At the transition-state theory on HSE06-D3(BJ)//r2SCAN+rVV10 level, the reaction N-H* + MoCl5 → N-MoCl4* + HCl at a full inhibitor layer of trichloro(propyl)silane (bound by Si(nPr)Cl3 + H* → SiC3H7Cl2* + HCl; 2.6 per nm²) on amorphous Si3N4 with 4.3 NH2 and 4.3 NH per nm² (1.16 nm² cell, gas at 10 Pa) (remark: not checked against measurements; from a constrained structure, not a true saddle; its edge-sharing tetrahedra may be unusually reactive; its electronic state is in doubt; one patch of a glass that a learned potential made; the slab has a lower form; with estimated vibrations) shows a log10 of the net rate per site in s⁻¹, ignoring competing reactions (250 °C) of -11.3, a log10 of the net rate per site in s⁻¹, ignoring competing reactions (400 °C) of -9.2 and a log10 of the net rate per site in s⁻¹, ignoring competing reactions (550 °C) of -7.9.
At the transition-state theory on ωB97M-V//r2SCAN+rVV10 level, the reaction O-H* + HfCpCl3 → O-HfCl3* + CpH (HfCpCl3 = trichloro(cyclopentadienyl)hafnium) on a-SiO2 (4.1 OH/nm²) (10 Pa gas pressure, 1.45 nm² cell) (remark: r2SCAN+rVV10 missed its lab check on sticking probabilities; includes a surface proton's move; one patch of a glass that a learned potential made; the adsorbed and transition states count from slightly different forms of the surface; the reference surface relaxed to a lower form; the slab has a lower form; with estimated vibrations) shows a log10 of the net rate per site in s⁻¹, ignoring competing reactions (150 °C) of -4.1, a log10 of the net rate per site in s⁻¹, ignoring competing reactions (250 °C) of -3.7, a log10 of the net rate per site in s⁻¹, ignoring competing reactions (350 °C) of -3.5 and a log10 of the net rate per site in s⁻¹, ignoring competing reactions (450 °C) of -3.4.
At the transition-state theory on optB88-vdW//r2SCAN+rVV10 level, the reaction Hf(NMe2)4 → C8H23HfN4* + H* (by C-H scission; Hf(NMe2)4 = tetrakis(dimethylamido)hafnium) at a full inhibitor layer of HCOOH (bound by HCOOH → CHO2* + ½ H2; 6.7 per nm²), less one molecule per cell, on bare Cu(111) (1.48 nm² cell, gas at 10 Pa) (remark: not checked against measurements; an unconfirmed saddle; assumes that the H is carried off; the inhibitors move aside, over an unknown barrier; with estimated vibrations) shows a log10 of the net rate per site in s⁻¹, ignoring competing reactions (150 °C) of 4.1, a log10 of the net rate per site in s⁻¹, ignoring competing reactions (250 °C) of 4.1 and a log10 of the net rate per site in s⁻¹, ignoring competing reactions (350 °C) of 4.0.
At the transition-state theory on rev-vdW-DF2//r2SCAN+rVV10 level, the reaction HfCp2Cl2 → C10H9Cl2Hf* + H* (by C-H scission; HfCp2Cl2 = dichlorobis(cyclopentadienyl)hafnium) at a full inhibitor layer of bis(dimethylamino)dimethylsilane (bound by SiMe2(NMe2)2 → SiC6H17N2* + ½ H2; 1.9 per nm²) on bare Ru(0001) (1.57 nm² cell, gas at 10 Pa) (remark: not checked against measurements; an unconfirmed saddle; assumes that the H is carried off; the inhibitors move aside, over an unknown barrier; with estimated vibrations) shows a log10 of the net rate per site in s⁻¹, ignoring competing reactions (150 °C) of -13.3, a log10 of the net rate per site in s⁻¹, ignoring competing reactions (250 °C) of -11.1 and a log10 of the net rate per site in s⁻¹, ignoring competing reactions (350 °C) of -9.5.
According to transition-state theory on rev-vdW-DF2//r2SCAN+rVV10, the reaction [C5HF6O2]* + Mo(CO)6 → [C5HF6O2]Mo(CO)5* + CO at a full inhibitor layer of hexafluoroacetylacetone (enol) (bound by Hhfac + OH* → C5HO2F6* + H2O; 2.7 per nm²), less one molecule per cell, on a-Al2O3 (7.2 OH/nm²) (10 Pa gas pressure, 1.11 nm² cell) (remark: not checked against measurements; one patch of a glass that a learned potential made; the slab has a lower form; with estimated vibrations) has a log10 of the net rate per site in s⁻¹, ignoring competing reactions (150 °C) of -20.0, a log10 of the net rate per site in s⁻¹, ignoring competing reactions (250 °C) of -16.3 and a log10 of the net rate per site in s⁻¹, ignoring competing reactions (350 °C) of -13.7.
At the transition-state theory on ωB97M-V//r2SCAN+rVV10 level, the reaction C3H7O* + H* → iPrOH at a full inhibitor layer of isopropanol (bound by iPrOH + OH* → C3H7O* + H2O; 5.0 per nm²) on amorphous HfO2 with 6.7 OH per nm² (1.19 nm² cell) (remark: r2SCAN+rVV10 missed its lab check on layers' densities and losses; one patch of a glass that a learned potential made; the loss may only thin the layer) shows a log10 of the net rate per site in s⁻¹, ignoring competing reactions (150 °C) of 4.1, a log10 of the net rate per site in s⁻¹, ignoring competing reactions (250 °C) of 6.8, a log10 of the net rate per site in s⁻¹, ignoring competing reactions (350 °C) of 8.4 and a log10 of the net rate per site in s⁻¹, ignoring competing reactions (450 °C) of 9.3.
At the transition-state theory on r2SCAN+rVV10 level, the reaction MoCl5 → MoCl5* (between the inhibitors) at a full inhibitor layer of 1-hexyne (bound by BuCCH → C6H9* + ½ H2; 5.9 per nm²), less one molecule per cell, on Mo(110) (clean surface) (10 Pa gas pressure, 1.54 nm² cell) (remark: not checked against measurements; from a constrained structure, not a true saddle; the adsorbed precursor is ionized, so this holds only at about one per cell; the product can fall back, so it assumes a further step that takes 1 s; the top may be a constrained point on the way into the layer; with estimated vibrations) shows a log10 of the net rate per site in s⁻¹, ignoring competing reactions (250 °C) of 2.9, a log10 of the net rate per site in s⁻¹, ignoring competing reactions (400 °C) of -0.8 and a log10 of the net rate per site in s⁻¹, ignoring competing reactions (550 °C) of -3.2.
At the transition-state theory on r2SCAN+rVV10 level, the reaction O-H* + Hf(NMe2)4 → O-Hf(NMe2)3* + HNMe2 (Hf(NMe2)4 = tetrakis(dimethylamido)hafnium) at a full inhibitor layer of acetylacetone (enol) (bound by Hacac + OH* → C5H7O2* + H2O; 2.0 per nm²) on a-TiO2 (4.1 OH/nm²) (10 Pa gas pressure, 1.46 nm² cell) (remark: not checked against measurements; one patch of a glass that a learned potential made; with estimated vibrations) shows a log10 of the net rate per site in s⁻¹, ignoring competing reactions (150 °C) of -0.8, a log10 of the net rate per site in s⁻¹, ignoring competing reactions (250 °C) of -2.0 and a log10 of the net rate per site in s⁻¹, ignoring competing reactions (350 °C) of -2.7.